[r²SCAN+U] Ba2YV3O11 (space group P21/c): volume = 15.1 A^3/atom